Simulation summary

Compound  System  Method  Remark  Energy of the crystal that it was cut from relative to the bulk monoclinic (P21/c) phase [meV per cation]
freestanding ZrO$_{2}$ membrane with (010) faces and 3 cation layers, derived from the polar oIII polymorph (Pca2_1)  polar axis c, bare  r2SCAN+rVV10  not checked against measurements  34.8
free-standing (011)-oriented film of polar orthorhombic HfO$_{2}$ (Pmn21, 4 cation layers thick)  indexed on a 3.4 × 5.1 × 3.8 Å cell, bare, faces named by its polarization as cut  one-shot HSE06 on r2SCAN+rVV10 orbitals and geometries  not checked against measurements  136.2
freestanding Hf$_{0.5}$Zr$_{0.5}$O$_{2}$ membrane with (001) faces and 6 cation layers, derived from the tetragonal P42/nmc polymorph  indexed on a 3.6 × 3.6 × 5.2 Å cell, Hf and Zr in alternate planes, with 2 NH3 taken up on each face per 26 Å² cell  HSE06 on r2SCAN+rVV10 geometries  not checked against measurements  124.3